Relaxed structures from a DFT study of Al(C2H5)F adsorbed on Al/Ru-terminated RuAl(110)

They can include metastable forms and reference structures, such as a clean host or a free molecule. Learned potentials proposed many of the starting structures, and made any amorphous part.

A slab (Al33C2FH5Ru32), relaxed in rev-vdW-DF2 with the first 32 atoms held:
73
Lattice="10.3674 0 0 -3.4558 9.7744 0 0 0 25" pbc="T T F"
Ru 0.864 1.222 6
Al 3.456 1.222 6
Ru 6.048 1.222 6
Al 8.639 1.222 6
Al 0 3.665 6
Ru 2.592 3.665 6
Al 5.184 3.665 6
Ru 7.776 3.665 6
Ru -0.864 6.109 6
Al 1.728 6.109 6
Ru 4.32 6.109 6
Al 6.912 6.109 6
Al -1.728 8.553 6
Ru 0.864 8.553 6
Al 3.456 8.553 6
Ru 6.048 8.553 6
Al 0 0 8.116
Ru 2.592 0 8.116
Al 5.184 0 8.116
Ru 7.776 0 8.116
Ru -0.864 2.444 8.116
Al 1.728 2.444 8.116
Ru 4.32 2.444 8.116
Al 6.912 2.444 8.116
Al -1.728 4.887 8.116
Ru 0.864 4.887 8.116
Al 3.456 4.887 8.116
Ru 6.048 4.887 8.116
Ru -2.592 7.331 8.116
Al 0 7.331 8.116
Ru 2.592 7.331 8.116
Al 5.184 7.331 8.116
Al 3.456 1.222 10.228
Ru 6.055 1.218 10.208
Al 8.641 1.217 10.213
Al -0.005 3.669 10.195
Al 5.19 3.683 10.172
Ru 7.777 3.663 10.208
Ru -0.862 6.109 10.207
Al 1.733 6.109 10.213
Ru 4.318 6.112 10.211
Al 6.912 6.109 10.221
Al -1.742 8.54 10.171
Ru 0.869 8.547 10.208
Al 3.459 8.55 10.208
Ru 6.044 8.554 10.211
Ru 0.869 1.238 10.251
Ru 2.578 3.655 10.251
Al 5.165 0.013 12.304
Al 10.333 0.02 12.348
Ru -0.872 2.48 12.284
Ru 4.384 2.487 12.297
Ru 0.827 4.882 12.283
Al 3.425 4.912 12.348
Ru 6.012 4.851 12.302
Al 8.592 4.921 12.341
Al 5.212 7.311 12.344
Ru -2.569 7.376 12.302
Ru 2.607 7.35 12.307
Ru -0.884 9.699 12.296
Ru 4.306 9.753 12.306
Al 6.943 2.427 12.352
Al 0.026 7.307 12.352
Al 1.726 2.445 12.489
Al 3.395 1.263 14.295
F 1.914 2.312 14.467
H 6.215 0.327 15.462
H 1.724 8.663 15.468
C 4.139 0.731 16.048
C 1.924 9.612 15.992
H 3.32 0.233 16.596
H 4.352 1.667 16.593
H 2.29 9.353 16.999

A slab (Al33C2FH5Ru32), relaxed in rev-vdW-DF2 with the first 32 atoms held:
73
Lattice="10.3674 0 0 -3.4558 9.7744 0 0 0 25" pbc="T T F"
Ru 0.864 1.222 6
Al 3.456 1.222 6
Ru 6.048 1.222 6
Al 8.639 1.222 6
Al 0 3.665 6
Ru 2.592 3.665 6
Al 5.184 3.665 6
Ru 7.776 3.665 6
Ru -0.864 6.109 6
Al 1.728 6.109 6
Ru 4.32 6.109 6
Al 6.912 6.109 6
Al -1.728 8.553 6
Ru 0.864 8.553 6
Al 3.456 8.553 6
Ru 6.048 8.553 6
Al 0 0 8.116
Ru 2.592 0 8.116
Al 5.184 0 8.116
Ru 7.776 0 8.116
Ru -0.864 2.444 8.116
Al 1.728 2.444 8.116
Ru 4.32 2.444 8.116
Al 6.912 2.444 8.116
Al -1.728 4.887 8.116
Ru 0.864 4.887 8.116
Al 3.456 4.887 8.116
Ru 6.048 4.887 8.116
Ru -2.592 7.331 8.116
Al 0 7.331 8.116
Ru 2.592 7.331 8.116
Al 5.184 7.331 8.116
Ru 0.846 1.226 10.205
Al 3.443 1.219 10.216
Ru 6.036 1.225 10.207
Al 8.626 1.204 10.214
Al 0.014 3.686 10.225
Ru 2.594 3.672 10.219
Al 5.192 3.67 10.205
Ru 7.786 3.651 10.209
Ru -0.858 6.11 10.219
Ru 4.319 6.113 10.212
Al 6.914 6.097 10.217
Ru 6.055 8.543 10.209
Al -1.727 8.56 10.205
Ru 0.869 8.553 10.213
Al 3.467 8.568 10.173
Al 1.718 6.096 10.268
Al 10.331 0.005 12.343
Al 1.746 2.421 12.306
Al 6.924 2.41 12.343
Ru 9.491 2.432 12.272
Ru 4.334 2.462 12.289
Al 3.444 4.913 12.309
Ru 6.045 4.855 12.307
Al 8.616 4.904 12.32
Al 0.019 7.325 12.302
Ru -2.582 7.352 12.292
Ru 2.639 7.401 12.325
Ru 4.28 9.719 12.304
Ru -0.896 9.762 12.306
Al 5.139 0.028 12.351
Al 5.222 7.298 12.352
Ru 0.831 4.829 12.506
Al 1.736 6.212 14.294
H -0.136 3.678 14.599
C 0.688 4.369 14.831
H 2.131 2.731 15.011
H 0.198 5.091 15.517
C 1.795 3.613 15.582
H 2.697 4.219 15.775
F 2.003 6.793 15.838
H 1.432 3.265 16.563

A slab (Al33C2FH5Ru32), relaxed in rev-vdW-DF2 with the first 32 atoms held:
73
Lattice="10.3674 0 0 -3.4558 9.7744 0 0 0 25" pbc="T T F"
Ru 0.864 1.222 6
Al 3.456 1.222 6
Ru 6.048 1.222 6
Al 8.639 1.222 6
Al 0 3.665 6
Ru 2.592 3.665 6
Al 5.184 3.665 6
Ru 7.776 3.665 6
Ru -0.864 6.109 6
Al 1.728 6.109 6
Ru 4.32 6.109 6
Al 6.912 6.109 6
Al -1.728 8.553 6
Ru 0.864 8.553 6
Al 3.456 8.553 6
Ru 6.048 8.553 6
Al 0 0 8.116
Ru 2.592 0 8.116
Al 5.184 0 8.116
Ru 7.776 0 8.116
Ru -0.864 2.444 8.116
Al 1.728 2.444 8.116
Ru 4.32 2.444 8.116
Al 6.912 2.444 8.116
Al -1.728 4.887 8.116
Ru 0.864 4.887 8.116
Al 3.456 4.887 8.116
Ru 6.048 4.887 8.116
Ru -2.592 7.331 8.116
Al 0 7.331 8.116
Ru 2.592 7.331 8.116
Al 5.184 7.331 8.116
Ru 0.851 1.227 10.208
Al 3.45 1.226 10.214
Ru 6.045 1.217 10.205
Al 8.638 1.218 10.23
Al 0.008 3.675 10.248
Ru 2.585 3.679 10.223
Al 5.19 3.66 10.199
Ru 7.789 3.654 10.211
Ru -0.848 6.108 10.221
Ru 4.323 6.106 10.217
Al 6.919 6.105 10.214
Ru 6.046 8.548 10.21
Al -1.734 8.556 10.199
Ru 0.86 8.554 10.219
Al 3.464 8.564 10.16
Al 1.722 6.1 10.252
Al 10.327 0.015 12.332
Ru -0.861 2.448 12.342
Al 1.767 2.409 12.308
Al 6.933 2.401 12.325
Ru 4.342 2.465 12.293
Ru 6.04 4.849 12.289
Al 3.434 4.903 12.316
Al 8.606 4.925 12.306
Al 0.02 7.305 12.318
Ru -2.579 7.362 12.296
Ru 2.64 7.401 12.305
Ru 4.27 9.699 12.287
Ru -0.893 9.751 12.291
Al 5.136 0.029 12.355
Al 5.227 7.29 12.358
Ru 0.816 4.806 12.579
H -0.621 2.199 14.226
Al 1.821 6.263 14.264
C 0.522 4.102 14.707
C -0.635 3.131 14.9
H 8.748 3.614 14.86
H 1.449 3.607 15.039
H 0.341 4.899 15.453
H -0.572 2.614 15.878
F 2.01 6.495 15.904

A slab (Al33C2FH5Ru32), relaxed in rev-vdW-DF2 with the first 32 atoms held:
73
Lattice="10.3674 0 0 -3.4558 9.7744 0 0 0 25" pbc="T T F"
Ru 0.864 1.222 6
Al 3.456 1.222 6
Ru 6.048 1.222 6
Al 8.639 1.222 6
Al 0 3.665 6
Ru 2.592 3.665 6
Al 5.184 3.665 6
Ru 7.776 3.665 6
Ru -0.864 6.109 6
Al 1.728 6.109 6
Ru 4.32 6.109 6
Al 6.912 6.109 6
Al -1.728 8.553 6
Ru 0.864 8.553 6
Al 3.456 8.553 6
Ru 6.048 8.553 6
Al 0 0 8.116
Ru 2.592 0 8.116
Al 5.184 0 8.116
Ru 7.776 0 8.116
Ru -0.864 2.444 8.116
Al 1.728 2.444 8.116
Ru 4.32 2.444 8.116
Al 6.912 2.444 8.116
Al -1.728 4.887 8.116
Ru 0.864 4.887 8.116
Al 3.456 4.887 8.116
Ru 6.048 4.887 8.116
Ru -2.592 7.331 8.116
Al 0 7.331 8.116
Ru 2.592 7.331 8.116
Al 5.184 7.331 8.116
Ru 0.879 1.22 10.223
Ru 6.051 1.218 10.219
Al 8.646 1.218 10.214
Al -0.007 3.669 10.199
Ru 2.588 3.668 10.217
Al 5.191 3.677 10.16
Ru 7.772 3.661 10.204
Ru -0.879 6.118 10.211
Al 1.722 6.115 10.214
Ru 4.317 6.105 10.21
Al 6.908 6.106 10.23
Al 3.461 8.547 10.199
Ru 6.057 8.543 10.208
Al -1.721 8.563 10.248
Ru 0.858 8.567 10.221
Al 3.45 1.213 10.251
Al 5.153 0.011 12.319
Al 10.322 0.025 12.308
Al 1.75 2.428 12.316
Ru -0.852 2.471 12.293
Ru 4.37 2.512 12.304
Ru 5.993 4.815 12.286
Ru 0.83 4.867 12.288
Al 8.592 4.892 12.325
Ru -2.588 7.334 12.343
Al 0.048 7.311 12.307
Al 5.212 7.297 12.332
Ru 2.617 7.353 12.296
Ru 4.307 9.739 12.291
Al 6.955 2.409 12.355
Al 3.403 4.914 12.359
Ru -0.924 9.7 12.582
H 7.454 7.48 14.229
Al 3.57 1.366 14.264
C -1.479 9.179 14.708
H -1.247 6.995 14.854
C -2.023 7.769 14.898
H 1.211 0.12 15.05
H -0.658 9.26 15.444
F 3.717 1.615 15.905
H -2.527 7.659 15.879

A slab (Al33C2FH5Ru32), relaxed in rev-vdW-DF2 with the first 32 atoms held:
73
Lattice="10.3674 0 0 -3.4558 9.7744 0 0 0 25" pbc="T T F"
Ru 0.864 1.222 6
Al 3.456 1.222 6
Ru 6.048 1.222 6
Al 8.639 1.222 6
Al 0 3.665 6
Ru 2.592 3.665 6
Al 5.184 3.665 6
Ru 7.776 3.665 6
Ru -0.864 6.109 6
Al 1.728 6.109 6
Ru 4.32 6.109 6
Al 6.912 6.109 6
Al -1.728 8.553 6
Ru 0.864 8.553 6
Al 3.456 8.553 6
Ru 6.048 8.553 6
Al 0 0 8.116
Ru 2.592 0 8.116
Al 5.184 0 8.116
Ru 7.776 0 8.116
Ru -0.864 2.444 8.116
Al 1.728 2.444 8.116
Ru 4.32 2.444 8.116
Al 6.912 2.444 8.116
Al -1.728 4.887 8.116
Ru 0.864 4.887 8.116
Al 3.456 4.887 8.116
Ru 6.048 4.887 8.116
Ru -2.592 7.331 8.116
Al 0 7.331 8.116
Ru 2.592 7.331 8.116
Al 5.184 7.331 8.116
Ru 0.88 1.217 10.225
Al 3.466 1.226 10.204
Ru 6.054 1.216 10.21
Al 8.646 1.222 10.204
Al -0.01 3.649 10.232
Ru 2.589 3.661 10.219
Al 5.176 3.655 10.216
Ru 7.758 3.664 10.198
Ru -0.858 6.112 10.205
Al 1.746 6.129 10.173
Ru 4.33 6.1 10.212
Al 6.918 6.123 10.218
Al -1.739 8.54 10.235
Al 3.454 8.544 10.219
Ru 0.856 8.562 10.205
Ru 6.047 8.553 10.217
Ru 2.603 0.039 12.294
Ru 7.788 0.02 12.297
Ru 4.302 2.416 12.309
Al 6.882 2.449 12.346
Al -1.718 4.874 12.253
Ru 6.049 4.888 12.288
Ru 0.894 4.951 12.298
Ru 2.562 7.29 12.306
Al 5.154 7.342 12.344
Al -0.029 7.366 12.328
Al 1.751 9.746 12.339
Ru 9.454 2.431 12.352
Al 1.688 2.483 12.359
Al 3.481 4.867 12.355
Ru 7.748 7.306 12.361
Al -3.441 9.761 12.352
H -2.228 6.523 14.331
Al -0.056 3.993 14.414
F 0.824 2.857 15.312
H -0.904 7.203 15.341
C -1.719 6.466 15.352
C -1.23 5.062 15.659
H 8.285 4.388 15.864
H 7.873 6.817 16.051
H -0.615 5.08 16.577
